First-principles data

Task: estimate the r2SCAN result for Al3PSb2 (space group P3m1).
Answer: formation enthalpy -0.34 eV atom⁻¹

Task: estimate the RPA@r²SCAN result for ZnSe.
Answer: formation enthalpy -0.90 eV atom⁻¹
Experimentally, it has a formation enthalpy of -159.1 kJ/mol (298 K).

Task: estimate the MACE-MPA-0+D3(BJ) (machine-learned potential) result for Cs2KIrO6 (space group Fm-3m).
Answer: formation enthalpy -1.24 eV atom⁻¹

Task: estimate the r²SCAN+D3(BJ) result for BaAu2ZnGa (space group I-4m2) (remark: doubtful: it includes the strain energy of another functional's geometry).
Answer: formation enthalpy -0.57 eV atom⁻¹

Q: What does RPA@r²SCAN give for ZrIrCuIn (space group F-43m)?
A: The formation enthalpy is -0.48 eV atom⁻¹.

Task: estimate the PBEsol result for InGaAsSb (space group Pmn21).
Answer: formation enthalpy -0.14 eV atom⁻¹

Task: estimate the LDA result for Ba2LuPO6 (space group Fm-3m) (remark: doubtful: it includes the strain energy of another functional's geometry).
Answer: formation enthalpy -3.25 eV atom⁻¹

Q: What does r²SCAN+D3(BJ) give for POCl (space group P4/nmm)?
A: The formation enthalpy is -0.59 eV atom⁻¹.

Q: What does SG4 give for Sn2Ge3Si3 (space group Cmm2)?
A: The formation enthalpy is 0.08 eV atom⁻¹.

Q: What does r2SCAN give for Hf3V3C2N4 (space group P3m1)?
A: The formation enthalpy is -1.26 eV atom⁻¹.

Q: What does PET-MAD-S 1.6 (machine-learned potential) give for Cd3HgS3Te (space group Cm)?
A: The formation enthalpy is -0.61 eV atom⁻¹.

Q: What does r2SCAN give for TiMoN2 (space group P312)?
A: The formation enthalpy is -1.12 eV atom⁻¹.

Q: What does SG4 give for PdInSb (space group Fmmm)?
A: The formation enthalpy is -0.36 eV atom⁻¹.

Q: What does r2SCAN give for BAl6N6As (space group R3m)?
A: The formation enthalpy is -1.11 eV atom⁻¹.

Task: estimate the rMS-RPBEl result for TaMoN2 (space group Pmn2_1).
Answer: formation enthalpy -0.25 eV atom⁻¹

Q: What does LDA give for SnAs4Se7 (space group P-3m1) (remark: doubtful: it includes the strain energy of another functional's geometry)?
A: The formation enthalpy is -0.16 eV atom⁻¹.

Q: What does PBEsol give for Ti3Mg2 (space group R-3m)?
A: The formation enthalpy is 0.26 eV atom⁻¹.

Q: What does RPA@r²SCAN give for Ir2Si (space group P-62m)?
A: The formation enthalpy is -0.29 eV atom⁻¹.

Task: estimate the HSE06 result for Li3AsSe3S (space group Cm).
Answer: formation enthalpy -0.84 eV atom⁻¹

Q: What does PET-MAD-S 1.6 (machine-learned potential) give for Pb2ClF5 (space group I4mm)?
A: The formation enthalpy is -2.07 eV atom⁻¹.

Q: What does PBEsol+D3(BJ) give for Na2HgTe2 (space group I4/mmm)?
A: The formation enthalpy is -0.46 eV atom⁻¹.

Task: estimate the PET-OMat-S (machine-learned potential) result for Sn2TiS6 (space group C2/m) (remark: doubtful: it includes the strain energy of another functional's geometry).
Answer: formation enthalpy -0.63 eV atom⁻¹

Q: What does optB88-vdW give for Ra2LaBiO6 (space group R-3)?
A: The formation enthalpy is -2.64 eV atom⁻¹.

Q: What does r2SCAN give for CaZrTiPt2 (space group I-4m2)?
A: The formation enthalpy is -0.89 eV atom⁻¹.

Q: What does LDA give for Cd5ZnS4Se2 (space group Cm) (remark: doubtful: it includes the strain energy of another functional's geometry)?
A: The formation enthalpy is -0.63 eV atom⁻¹.

Task: estimate the LDA result for GaZn2Ge (space group R3m).
Answer: formation enthalpy 0.17 eV atom⁻¹

Task: estimate the LDA result for NaOsO3 (space group R-3c) (remark: doubtful: it includes the strain energy of another functional's geometry).
Answer: formation enthalpy -1.57 eV atom⁻¹

Q: What does MACE-MPA-0 (machine-learned potential) give for NbMo4Pt2Ru (space group P-4m2)?
A: The formation enthalpy is -0.19 eV atom⁻¹.

Q: What does PET-OMat-S (machine-learned potential) give for ZrIn2Si (space group I4/mmm)?
A: The formation enthalpy is -0.16 eV atom⁻¹.

Task: estimate the MACE-MPA-0 (machine-learned potential) result for Li4Se3S (space group P3m1).
Answer: formation enthalpy -0.88 eV atom⁻¹

Task: estimate the r²SCAN+rVV10 result for WMo3Se4Te4 (space group P3m1).
Answer: formation enthalpy -0.46 eV atom⁻¹

Q: What does HSE06 give for Zr2Pt (space group Immm)?
A: The formation enthalpy is -0.82 eV atom⁻¹.